Computed values

Crystal & Method & Remark & Result \\
\hline
InAlP (81.25% In)/InP interface, coherently strained to (001)-oriented InP & HSE06 + spin-orbit coupling & - & electron barrier from the first layer into the second -0.250 eV; hole barrier from the first layer into the second -0.0412 eV; calculated first layer's gap 1.68 eV; calculated second layer's gap 1.38 eV \\
InAlN (31.25% In)/AlGaN (12.5% Al) interface, coherently strained to (0001)-oriented GaN & HSE06 + spin-orbit coupling & - & electron barrier from the first layer into the second 0.364 eV; calculated second layer's gap 3.47 eV \\
GaN/Al0.4375Ga0.5625N on GaN(0001) & HSE06 + spin-orbit coupling & - & electron barrier from the first layer into the second 0.490 eV; calculated first layer's gap 3.22 eV; calculated second layer's gap 4.00 eV \\
InGaP (43.75% In)/AlGaAs (25% Al) interface, coherently strained to (001)-oriented GaAs & HSE06 + spin-orbit coupling & - & electron barrier from the first layer into the second -0.00449 eV; hole barrier from the first layer into the second -0.327 eV; calculated first layer's gap 1.95 eV; calculated second layer's gap 1.62 eV \\
GaAs/In$_{0.4375}$Al$_{0.3125}$Ga$_{0.25}$P interface, coherently strained to (110)-oriented GaAs & HSE06 + spin-orbit coupling & - & electron barrier from the first layer into the second 0.229 eV; hole barrier from the first layer into the second 0.644 eV; calculated first layer's gap 1.30 eV; calculated second layer's gap 2.18 eV \\
In0.1875Al0.1875Ga0.625As/Cd0.3125Mg0.6875S on AlAs(110) & HSE06 + spin-orbit coupling & this method failed a lab check: barrier for electrons & electron barrier from the first layer into the second 0.0787 eV \\
GaP/AlGaP (56.25% Al) interface, coherently strained to (001)-oriented GaP & HSE06 + spin-orbit coupling & - & electron barrier from the first layer into the second -0.338 eV; hole barrier from the first layer into the second 0.331 eV; calculated first layer's gap 2.22 eV; calculated second layer's gap 2.21 eV \\
InGaSb (43.75% In)/AlGaSb (87.5% Al) interface, coherently strained to (001)-oriented In$_{0.25}$Al$_{0.75}$Sb & HSE06 + spin-orbit coupling & - & electron barrier from the first layer into the second 0.646 eV; hole barrier from the first layer into the second 0.382 eV; calculated first layer's gap 0.256 eV; calculated second layer's gap 1.28 eV \\
Al$_{0.5625}$Ga$_{0.4375}$As$_{0.625}$Sb$_{0.375}$/InP interface, coherently strained to (001)-oriented InP & HSE06 + spin-orbit coupling & - & electron barrier from the first layer into the second -0.626 eV; hole barrier from the first layer into the second 0.579 eV; calculated first layer's gap 1.43 eV; calculated second layer's gap 1.38 eV \\
Si0.59375Ge0.40625/Si0.375Ge0.625 on Si(001) & HSE06 + spin-orbit coupling & - & electron barrier from the first layer into the second 0.0902 eV; hole barrier from the first layer into the second -0.229 eV; calculated first layer's gap 0.831 eV; calculated second layer's gap 0.693 eV \\
AlGaN (68.75% Al)/AlGaN (31.25% Al) interface, coherently strained to (10$\bar{1}$0)-oriented AlN & HSE06 + spin-orbit coupling & - & electron barrier from the first layer into the second -0.433 eV; calculated first layer's gap 4.86 eV; calculated second layer's gap 4.09 eV \\
InAs/AlAs0.3125Sb0.6875 on GaSb(001) & HSE06 + spin-orbit coupling & - & electron barrier from the first layer into the second 1.20 eV; hole barrier from the first layer into the second -0.0959 eV; calculated first layer's gap 0.263 eV; calculated second layer's gap 1.37 eV \\